Simulation summary

When the etch step (*Si)(*SiH)2Si(OH) + H2O(g) + H2O(g) → (*SiH)2Si(OH)2 + *SiH + H2O(g) (H2O breaking the Si-Si back bond, with a second H2O as the proton's relay) on Si(110) surface with each topmost Si atom bonded to one H atom (1.25 nm² surface cell) is calculated with transition-state theory on r2SCAN+rVV10 (remark: this method missed its lab check on barriers; a higher saddle may lie on the way), the log10 of the elementary-step rate constant in s⁻¹ from the adsorbed state at T = 25 °C is -16.9, the log10 of the elementary-step rate constant in s⁻¹ from the adsorbed state at T = 250 °C is -5.1 and the log10 of the elementary-step rate constant in s⁻¹ from the adsorbed state at T = 600 °C is 1.1.
When the reaction O-H* + SiMe3(OEt) → O-SiMe2(OEt)* + CH4 (first ligand exchange) on α-cristobalite SiO<sub>2</sub>(101) with 4.9 single Si-OH groups per nm² (1.63 nm² surface cell) is calculated with transition-state theory on ωB97M-V//r2SCAN+rVV10 with a CCSD(T) cluster correction (remark: r2SCAN+rVV10 missed its lab check on barriers), the log10 k<sub>ads</sub>→TS (k in s⁻¹) at 100 °C is -16.0, the log10 k<sub>ads</sub>→TS (k in s⁻¹) at 200 °C is -10.2, the log10 k<sub>ads</sub>→TS (k in s⁻¹) at 300 °C is -6.3 and the log10 k<sub>ads</sub>→TS (k in s⁻¹) at 400 °C is -3.7.
When the reaction H* + H* → H2(g) (recombinative desorption) at the two atoms of one dimer (Si-H and Si-H) on Si(001)-(2×1):H with one Ge atom at the nearest non-bonded equivalent top-layer site to the reaction site (2.36 nm² surface cell) is calculated with transition-state theory on rev-vdW-DF2//r2SCAN+rVV10 (remark: r2SCAN+rVV10 missed its lab check on barriers), the log10 of the rate constant in s⁻¹ at 400 °C is -4.9, the log10 of the rate constant in s⁻¹ at 600 °C is -0.7, the log10 of the rate constant in s⁻¹ at 800 °C is 1.9 and the log10 of the rate constant in s⁻¹ at 1000 °C is 3.8.